| formula | space group | system | method | remark | result |
|---|---|---|---|---|---|
| Fe3Tl2B2 | Cmmm | - | MACE-MPA-0 (machine-learned potential) | - | wavenumber of the lowest-lying optical phonon at the Brillouin zone centre (negative if imaginary) -31.09 cm^-1 |
| SnCr2Ag2S6 | C2/m | C2/m order with 33% unlike pairs | MACE-MPA-0 (machine-learned potential) | doubtful: the cells may differ in a second way, such as a distortion that only some of them made, so their differences needn't come from the stated change | heat of formation -0.5 eV atom⁻¹ |
| Ag2LiSbCl6 | R3 | - | SCAN | - | heat of formation -1.0 eV atom⁻¹ |
| Ca4Pd3PtZn2 | C2 | - | PET-OMat-S (machine-learned potential) | - | wavenumber of the lowest-lying optical phonon at the Brillouin zone centre (negative if imaginary) 66.40 cm^-1 |
| Ni3PdPt2 | P3m1 | - | r2SCAN+rVV10 | - | electronic DOS in a window of about ±0.2 eV centered on the Fermi energy 0.829 states/eV per atom; degree of spin polarisation around EF -59.51 %; largest single-site spin moment (m_max) 1.112 Bohr magnetons |
| In5CoGd | P4/mmm | - | PET-OMat-S (machine-learned potential) | - | V/N 23 Å³/atom |
| Al4Ni2CoTa | P4/mmm | - | LAK | - | calculated VBM–CBM gap 0.0 eV |
| NbW3S6Te2 | Imm2 | - | rev-vdW-DF2 | - | electronic DOS in a window of about ±0.4 eV centered on the Fermi energy 0.334 states/eV per atom |
| LaPdAl | P-6m2 | - | SCAN+rVV10 | - | electronic DOS in a window of about ±0.2 eV centered on the Fermi energy 0.770 states/eV per atom; mean magnitude of the group velocity on the Fermi surface 4.482 10⁵ m/s |
| AlKSe2 | I-42d | - | r²SCAN | - | orientationally averaged effective hole mass (harmonic average) 0.790 mₑ |
| MgZn3STe3 | Amm2 | +1% uniaxial strain along [100] | PET-OMat-S (machine-learned potential) | - | strain energy Es 0.448 meV/atom; applied uniaxial stress (σ > 0 for tension) 0.504 GPa |
| VPd5Te | P4/mmm | +1.5% uniaxial strain along [001], other dimensions held | PBEsol+DMFT | - | calculated VBM–CBM gap 0.0 eV |
| C10H12O8 | P-1 | at 3 GPa | DSH | - | calculated lowest direct band-gap energy E_dir 6.801 eV |
| Cu4CaP2 | Cmmm | - | LDA | - | electronic DOS in a window of about ±0.2 eV centered on the Fermi energy 0.285 states/eV per atom |
| VWRh10 | Imm2 | - | HSE06 | - | electronic DOS in a window of about ±0.4 eV centered on the Fermi energy 0.779 states/eV per atom |
| Fe2LaGe | P63/mmc | - | AM05 | - | magnetic moment 0.6 μB/atom |